HSE06 on r²SCAN geometries run on amorphous Ga-Zn oxide (Ga:Zn = 2:1), Ga atom (bonded to 4 O; 3.10 Å from the defect) at interstitial H (charge -1; as H on metal; nearest metals Ga at 1.6 Å, Zn at 1.8 Å, Ga at 3.0 Å, Ga at 3.1 Å and Ga at 3.2 Å) (remark: such values missed their lab check; a learned potential made the glass; usually not the lowest form at this charge; includes a lasting rearrangement of the glass) finished: gallium-71 quadrupolar coupling C_Q = -23.9 MHz